{"formula": "an isolated pair of neutral I and Ir atoms", "case": "lowest electronic state found, classical scattering by the repulsive part of the potential, by centre-of-mass energy", "xc": "scalar-relativistic MP2", "remark": "not checked against measurements", "σ_m at 100 eV [Å²]": 5.73, "σ_m at 300 eV [Å²]": 3.83, "σ_m at 1000 eV [Å²]": 2.22, "σ_m at 3000 eV [Å²]": 1.25}
{"formula": "an isolated pair of neutral Lu and Au atoms", "case": "lowest electronic state found, classical scattering by the repulsive part of the potential, by centre-of-mass energy", "xc": "scalar-relativistic ωB97M-V", "remark": "not checked against measurements", "σ_m at 100 eV [Å²]": 5.37, "σ_m at 300 eV [Å²]": 3.58, "σ_m at 1000 eV [Å²]": 2.16, "σ_m at 3000 eV [Å²]": 1.28}
{"formula": "an isolated pair of neutral P and In atoms", "case": "lowest electronic state found, classical scattering by the repulsive part of the potential, by centre-of-mass energy", "xc": "scalar-relativistic r²SCAN", "remark": "not checked against measurements", "σ_m at 100 eV [Å²]": 3.87, "σ_m at 300 eV [Å²]": 2.37, "σ_m at 1000 eV [Å²]": 1.25, "σ_m at 3000 eV [Å²]": 0.600}
{"formula": "two-atom system of uncharged Mn and Ru in free space", "case": "energies in the center-of-mass system, classical scattering by the repulsive branch of the lowest state identified", "xc": "scalar-relativistic PBE0", "remark": "not checked against measurements", "σ_m at 100 eV [Å²]": 3.58, "σ_m at 300 eV [Å²]": 2.34, "σ_m at 1000 eV [Å²]": 1.35, "σ_m at 3000 eV [Å²]": 0.719}
{"formula": "an isolated pair of neutral O and Si atoms", "case": "lowest electronic state found, classical scattering by the repulsive part of the potential, by centre-of-mass energy", "xc": "scalar-relativistic CCSD(T)", "remark": "not checked against measurements", "σ_m at 100 eV [Å²]": 2.03, "σ_m at 300 eV [Å²]": 1.07, "σ_m at 1000 eV [Å²]": 0.443, "σ_m at 3000 eV [Å²]": 0.174}
{"formula": "two-atom system of uncharged Ti and Cs in free space", "case": "energies in the center-of-mass system, classical scattering by the repulsive branch of the lowest state identified", "xc": "scalar-relativistic MP2", "remark": "not checked against measurements; less sure, as one determinant describes the pair poorly", "σ_m at 100 eV [Å²]": 4.88, "σ_m at 300 eV [Å²]": 2.95, "σ_m at 1000 eV [Å²]": 1.50, "σ_m at 3000 eV [Å²]": 0.766}
{"formula": "two-atom system of uncharged Be and N in free space", "case": "energies in the center-of-mass system, classical scattering by the repulsive branch of the lowest state identified", "xc": "scalar-relativistic CCSD(T)", "remark": "not checked against measurements", "σ_m at 100 eV [Å²]": 0.997, "σ_m at 300 eV [Å²]": 0.419, "σ_m at 1000 eV [Å²]": 0.145, "σ_m at 3000 eV [Å²]": 0.0431}
{"formula": "an isolated pair of neutral Co and Pb atoms", "case": "lowest electronic state found, classical scattering by the repulsive part of the potential, by centre-of-mass energy", "xc": "scalar-relativistic CCSD(T)", "remark": "not checked against measurements; less sure, as one determinant describes the pair poorly", "σ_m at 100 eV [Å²]": 4.76, "σ_m at 300 eV [Å²]": 3.03}
{"formula": "two-atom system of uncharged H and Ag in free space", "case": "energies in the center-of-mass system, classical scattering by the repulsive branch of the lowest state identified", "xc": "scalar-relativistic LDA", "remark": "not checked against measurements", "σ_m at 100 eV [Å²]": 1.02, "σ_m at 300 eV [Å²]": 0.512, "σ_m at 1000 eV [Å²]": 0.188, "σ_m at 3000 eV [Å²]": 0.0600}
{"formula": "two-atom system of uncharged Sr and Pd in free space", "case": "energies in the center-of-mass system, classical scattering by the repulsive branch of the lowest state identified", "xc": "scalar-relativistic MP2", "remark": "not checked against measurements", "σ_m at 100 eV [Å²]": 4.61, "σ_m at 300 eV [Å²]": 3.03}
{"formula": "two-atom system of uncharged H and Ca in free space", "case": "energies in the center-of-mass system, classical scattering by the repulsive branch of the lowest state identified", "xc": "scalar-relativistic ωB97M-V", "remark": "not checked against measurements", "σ_m at 100 eV [Å²]": 0.833, "σ_m at 300 eV [Å²]": 0.352, "σ_m at 1000 eV [Å²]": 0.102, "σ_m at 3000 eV [Å²]": 0.0267}
{"formula": "an isolated pair of neutral As and Mo atoms", "case": "lowest electronic state found, classical scattering by the repulsive part of the potential, by centre-of-mass energy", "xc": "scalar-relativistic ωB97M-V", "remark": "not checked against measurements", "σ_m at 100 eV [Å²]": 4.50, "σ_m at 300 eV [Å²]": 2.80, "σ_m at 1000 eV [Å²]": 1.49, "σ_m at 3000 eV [Å²]": 0.803}